With PBEsol, we obtain for U$_2$SbN$_2$ (space group P$\bar{3}$m1) a frequency of the lowest Γ-point optical mode (negative values denote imaginary frequencies) of 102.7 cm⁻¹.

With SevenNet-0 (machine-learned potential), we obtain for WRu5Si4 (space group P4/mmm) a frequency of the lowest Γ-point optical mode (negative values denote imaginary frequencies) of 43.93 cm⁻¹.

Calculations on Ag$_3$In$_4$ (space group R$\bar{3}$m) with PET-OMAD-S (machine-learned potential) yield a frequency of the lowest Γ-point optical mode (negative values denote imaginary frequencies) of 14.32 cm⁻¹.

With PET-MAD-S 1.6 (machine-learned potential), we obtain for CsHgScF$_6$ (space group P312) a frequency of the lowest Γ-point optical mode (negative values denote imaginary frequencies) of 46.75 cm⁻¹.

Calculations on InAlNSb (space group P2$_1$/m) with PET-OMat-S (machine-learned potential) yield a frequency of the lowest Γ-point optical mode (negative values denote imaginary frequencies) of 50.22 cm⁻¹.

With SevenNet-l3i5 (machine-learned potential), we obtain for CoNi2Ga (space group P4/mmm) (-3% biaxial strain in the (001) plane) a frequency of the lowest Γ-point optical mode (negative values denote imaginary frequencies) of 142.5 cm⁻¹.

Calculations on SrBi$_2$TiO$_6$ (space group R3) with MACE-MPA-0 (machine-learned potential) yield a frequency of the lowest Γ-point optical mode (negative values denote imaginary frequencies) of 82.54 cm⁻¹.

With EAM (force field), we obtain for Mg$_2$AuCu$_3$ (space group R$\bar{3}$m) (remark: doubtful: it relaxed to a cell whose proportions differ from the given one's by over 8%) a frequency of the lowest Γ-point optical mode (negative values denote imaginary frequencies) of 38.14 cm⁻¹.

With PET-OMat-S (machine-learned potential), we obtain for Pt$_8$Sn (space group I4/mmm) a frequency of the lowest Γ-point optical mode (negative values denote imaginary frequencies) of 74.91 cm⁻¹.

Calculations on BaSrScHfO$_6$ (space group F$\bar{4}$3m) with PBEsol yield a frequency of the lowest Γ-point optical mode (negative values denote imaginary frequencies) of -105.8 cm⁻¹.

Calculations on Li$_5$AgCu (space group Imm2) with MACE-MPA-0 (machine-learned potential) yield a frequency of the lowest Γ-point optical mode (negative values denote imaginary frequencies) of 26.71 cm⁻¹.

Calculations on Rb$_3$Ag$_3$As$_2$ (space group R$\bar{3}$m) with PBEsol yield a frequency of the lowest Γ-point optical mode (negative values denote imaginary frequencies) of 48.25 cm⁻¹.

With HSE06, we obtain for TiNiSi$_3$ (space group Cmmm) a frequency of the lowest Γ-point optical mode (negative values denote imaginary frequencies) of 74.06 cm⁻¹.

Calculations on aluminium niobate (space group P2$_1$2$_1$2) with vdW-DF-cx yield a frequency of the lowest Γ-point optical mode (negative values denote imaginary frequencies) of 141.4 cm⁻¹.

Calculations on Cd$_7$ZnS$_7$Se (space group R3m) with SevenNet-l3i5 (machine-learned potential) yield a frequency of the lowest Γ-point optical mode (negative values denote imaginary frequencies) of 19.09 cm⁻¹.

With BEEF-vdW, we obtain for HfAlN (space group P4/nmm) a frequency of the lowest Γ-point optical mode (negative values denote imaginary frequencies) of 113.5 cm⁻¹.

With PBEsol, we obtain for KTlO (space group C2/m) a frequency of the lowest Γ-point optical mode (negative values denote imaginary frequencies) of 51.03 cm⁻¹, an average high-frequency dielectric constant of 5.186 and a static refractive index n(0) averaged over directions of 2.277.

With SevenNet-0 (machine-learned potential), we obtain for Sb$_4$N$_6$S (space group Pnnm) a frequency of the lowest Γ-point optical mode (negative values denote imaginary frequencies) of -68.45 cm⁻¹.

Calculations on C18Cl12 (space group C2/c) with rVV10 yield a frequency of the lowest Γ-point optical mode (negative values denote imaginary frequencies) of 18.63 cm⁻¹.

Calculations on a sheet of As5P (+1.5% biaxial strain in its plane) with MACE-MPA-0 (machine-learned potential) yield a frequency of the lowest Γ-point optical mode (negative values denote imaginary frequencies) of 23.43 cm⁻¹.

Calculations on Sr$_2$ZrRuO$_6$ (space group Fm$\bar{3}$m) with MACE-MPA-0 (machine-learned potential) yield a frequency of the lowest Γ-point optical mode (negative values denote imaginary frequencies) of -129.8 cm⁻¹.

With MACE-MPA-0 (machine-learned potential), we obtain for Hf$_6$IrCo (space group I4/mmm) a frequency of the lowest Γ-point optical mode (negative values denote imaginary frequencies) of 52.69 cm⁻¹.

Calculations on MgPdRuGe$_2$ (space group I$\bar{4}$m2) with MACE-MPA-0 (machine-learned potential) yield a frequency of the lowest Γ-point optical mode (negative values denote imaginary frequencies) of 75.50 cm⁻¹.

Calculations on Y$_3$Hg$_4$Al$_2$ (space group C2/m) with PET-OMat-S (machine-learned potential) yield a frequency of the lowest Γ-point optical mode (negative values denote imaginary frequencies) of 33.64 cm⁻¹.